Simulation summary

Calculations on the gas-phase reaction CH3F → CH2F + H with optB88-vdW//PBE0-D3(BJ) (remark: not checked against measurements) yield a ΔH_rxn at 298 K of 413.0 kJ/mol.

Calculations on the gas-phase reaction AsH2(NEtMe) → AsH3 + MeN=CHMe with ωB97M(2)//PBE0-D3(BJ) (remark: not checked against measurements) yield a heat of reaction at 298 K (ΔH, negative if exothermic) of 42.8 kJ/mol.

With CCSD(T)//ωB97X-D3(BJ), we obtain for the gas-phase oxidative addition RhCl3 + H2 → RhH2Cl3 (remark: the same calculation in ωB97M-V missed its lab check on transition metals' reaction enthalpies; a ground state's spin is unsure; a species has a lower, rearranged form; the bond is only partly broken in the product) a heat of reaction ΔH at 298 K of -13.4 kJ/mol.

With PW6B95-D3(BJ)//ωB97X-D3(BJ), we obtain for the gas-phase oxidative addition Ru(C2H5)Cp(CO) + CH4 → RuH(C2H5)(CH3)Cp(CO) (remark: the same calculation in ωB97M-V missed its lab check on transition metals' reaction enthalpies) a heat of reaction ΔH at 298 K of 72.9 kJ/mol.

With rev-vdW-DF2//PBE0-D3(BJ), we obtain for the gas-phase reaction Al(C2H5)2(CH3O) → AlH(C2H5)(CH3O) + C2H4 (remark: the same calculation in ωB97M-V missed its lab check) a ΔH_rxn at 298 K of 111.9 kJ/mol.

Calculations on the gas-phase reaction SiI3N(CH3)2 → SiI3NCH3 + CH3 with PBE0-D3(BJ) (remark: not checked against measurements; a structure keeps a stray imaginary mode) yield a ΔH_rxn at 298 K of 347.2 kJ/mol and a ΔS_rxn (298 K, 1 bar) of 179 J/(mol K).

Calculations on the gas-phase reaction MoO(OiPr)4 → MoO(OH)(OiPr)3 + propene with ωB97M(2)//PBE0-D3(BJ) (remark: not checked against measurements) yield a heat of reaction at 298 K (ΔH, negative if exothermic) of 77.6 kJ/mol.

With CCSD(T)//PBE0-D3(BJ), we obtain for the gas-phase reaction HMe-amd → CH3NHC(CH3)N + CH3 (HMe-amd: N,N'-dimethylacetamidine) a ΔH_rxn at 298 K of 317.9 kJ/mol.

Calculations on the gas-phase reaction SiMe3(OEt) + H2O → SiMe2(OH)(OEt) + CH4 with r2SCAN-D4//PBE0-D3(BJ) yield a heat of reaction at 298 K (ΔH, negative if exothermic) of -116.6 kJ/mol.

Calculations on the gas-phase reaction HiPr-amd → CH3CH(CH3)NC(CH3)NC(CH3)CH3 + H2 (HiPr-amd: N,N'-diisopropylacetamidine) with r2SCAN+rVV10//PBE0-D3(BJ) (remark: not checked against measurements) yield a ΔH_rxn at 298 K of 99.6 kJ/mol.

With r2SCAN-D4//PBE0-D3(BJ), we obtain for the gas-phase reaction Zn(NMe2)2 + HF → ZnF(NMe2) + HNMe2 (remark: not checked against measurements) a heat of reaction at 298 K (ΔH, negative if exothermic) of -59.2 kJ/mol.

With PBE0-D3(BJ)//ωB97X-D3(BJ), we obtain for the ligand-exchange pathway from ZrCl4 + SiH2I2 to ZrCl3I + SiH2ClI in the gas phase (remark: not checked against measurements) a heat of reaction ΔH at 298 K of 1.5 kJ/mol.

Calculations on the ligand-exchange pathway from NbI5 + Si2H6 to NbHI4 + SiH3SiH2I in the gas phase with ωB97M-V//ωB97X-D3(BJ) (remark: not checked against measurements) yield a heat of reaction ΔH at 298 K of -10.7 kJ/mol, a ΔG of reaction at 100 °C and 1 bar of -20.2 kJ/mol, a ΔG of reaction at 200 °C and 1 bar of -22.9 kJ/mol, a ΔG of reaction at 300 °C and 1 bar of -25.7 kJ/mol and a ΔG of reaction at 400 °C and 1 bar of -28.4 kJ/mol.

Calculations on the gas-phase reaction AlH3(N(CH3)3) → AlH2(N(CH3)3) + H with CCSD(T)//PBE0-D3(BJ) (remark: not checked against measurements) yield a ΔH_rxn at 298 K of 370.3 kJ/mol.

Calculations on the gas-phase reaction ZnH(NiPr2) → ZnH(NHiPr) + propene with PBE0-D3(BJ) (remark: not checked against measurements) yield a heat of reaction at 298 K (ΔH, negative if exothermic) of 83.1 kJ/mol and a ΔS_rxn at 298 K and 1 bar of 193 J/(mol K).

With ωB97M-V//PBE0-D3(BJ), we obtain for the gas-phase reaction W(NEtMe)6 → WH(NEtMe)5 + MeN=CHMe (remark: not checked against measurements) a heat of reaction at 298 K (ΔH, negative if exothermic) of 108.2 kJ/mol, a reaction free energy at 298 K and 1 bar of 41 kJ/mol, a reaction free energy at 500 K and 1 bar of -3 kJ/mol and a reaction free energy at 700 K and 1 bar of -47 kJ/mol.

With CCSD(T)//PBE0-D3(BJ), we obtain for the gas-phase reaction RhCl3 + NH3 → RhCl2(NH2) + HCl (remark: not checked against measurements; a ground state's spin is unsure) a heat of reaction at 298 K (ΔH, negative if exothermic) of -10.5 kJ/mol.

With ωB97M(2)//PBE0-D3(BJ), we obtain for the gas-phase reaction SiCl3CH2CHCH2 → SiCl3CHCHCH2 + H (remark: not checked against measurements) a ΔH_rxn at 298 K of 362.1 kJ/mol.

With PBE0-D3(BJ)//ωB97X-D3(BJ), we obtain for the gas-phase ligand exchange Cu(Me-amd) + AlCl3 → CuCl + Al(Me-amd)Cl2 (Me-amd: N,N'-dimethylacetamidinate) (remark: not checked against measurements) a heat of reaction ΔH at 298 K of -147.6 kJ/mol.

With PBE0-D3(BJ)//ωB97X-D3(BJ), we obtain for the gas-phase metathesis Si(CH3)3(N(CH3)2) + AlH3 → SiH(CH3)2(N(CH3)2) + AlH2(CH3) (remark: not checked against measurements) a heat of reaction ΔH at 298 K of 2.0 kJ/mol.

With r2SCAN-D4//ωB97X-D3(BJ), we obtain for the insertion reaction Ta(CH3)3Cl2 + SiH2 → Ta(SiH2CH3)(CH3)2Cl2 in the gas phase (remark: the same calculation in ωB97M-V missed its lab check on transition metals' reaction enthalpies) a heat of reaction ΔH at 298 K of -249.3 kJ/mol.

With CCSD(T)//PBE0-D3(BJ), we obtain for the gas-phase reaction SiH3F → SiH2F + H (remark: not checked against measurements) a ΔH_rxn at 298 K of 394.9 kJ/mol.

Calculations on the gas-phase reaction Ga(nPr)3 → GaH(nPr)2 + propene with r2SCAN-D4//PBE0-D3(BJ) (remark: not checked against measurements) yield a heat of reaction at 298 K (ΔH, negative if exothermic) of 105.4 kJ/mol.

With r2SCAN+rVV10//PBE0-D3(BJ), we obtain for the gas-phase reaction Pt(CH3)3Cp → Pt(cyclo[CCHCHCHCH])(CH3)2 + CH4 (remark: not checked against measurements) a ΔH_rxn at 298 K of 150.0 kJ/mol.

With ωB97M-V//PBE0-D3(BJ), we obtain for the gas-phase reaction CH3 → CH2 + H a ΔH_rxn at 298 K of 462.4 kJ/mol.

With ωB97M-V//PBE0-D3(BJ), we obtain for the gas-phase reaction Ti(NEtMe)(OMe)3 → TiH(OMe)3 + MeN=CHMe (remark: not checked against measurements) a heat of reaction at 298 K (ΔH, negative if exothermic) of 158.9 kJ/mol, a reaction free energy at 298 K and 1 bar of 109 kJ/mol, a reaction free energy at 500 K and 1 bar of 73 kJ/mol and a reaction free energy at 700 K and 1 bar of 36 kJ/mol.

With ωB97M-V//ωB97X-D3(BJ), we obtain for the gas-phase insertion Zn(CH3)2 + SiCl2 → Zn(SiCl2CH3)(CH3) a heat of reaction ΔH at 298 K of -177.0 kJ/mol, a ΔG of reaction at 100 °C and 1 bar of -120.6 kJ/mol, a ΔG of reaction at 200 °C and 1 bar of -104.9 kJ/mol, a ΔG of reaction at 300 °C and 1 bar of -89.3 kJ/mol and a ΔG of reaction at 400 °C and 1 bar of -73.7 kJ/mol.

With ωB97M-V//ωB97X-D3(BJ), we obtain for the gas-phase ligand exchange MoOCl4 + Si2H6 → MoH(O)Cl3 + SiH3SiH2Cl (remark: not checked against measurements) a heat of reaction ΔH at 298 K of -45.7 kJ/mol, a ΔG of reaction at 100 °C and 1 bar of -58.0 kJ/mol, a ΔG of reaction at 200 °C and 1 bar of -61.2 kJ/mol, a ΔG of reaction at 300 °C and 1 bar of -64.3 kJ/mol and a ΔG of reaction at 400 °C and 1 bar of -67.4 kJ/mol.

Calculations on the gas-phase reaction GaH2(NH2) → GaH + NH3 with r2SCAN-D4//PBE0-D3(BJ) (remark: not checked against measurements) yield a heat of reaction at 298 K (ΔH, negative if exothermic) of 130.2 kJ/mol.

With r2SCAN-D4//ωB97X-D3(BJ), we obtain for the ligand-exchange pathway from MoOCl3 + SiH(CH3)3 to MoH(O)Cl2 + SiCl(CH3)3 in the gas phase (remark: not checked against measurements) a heat of reaction ΔH at 298 K of -17.9 kJ/mol.

Calculations on the gas-phase reaction GeMe4 + H2O → GeMe3(OH) + CH4 with CCSD(T)//PBE0-D3(BJ) (remark: not checked against measurements) yield a heat of reaction at 298 K (ΔH, negative if exothermic) of -51.2 kJ/mol.

With r2SCAN-D4//ωB97X-D3(BJ), we obtain for the gas-phase reaction Hf(MeCp)2(CH3)2 + cyclo[OSiH2OSiH2OSiH2] → Hf(OSiH2OSiH2OSiH2CH3)(MeCp)2(CH3) (second reactant: a molecular model of a siloxane ring of three Si; surface modeled: silica) (remark: not checked against measurements) a heat of reaction ΔH at 298 K of -113.5 kJ/mol.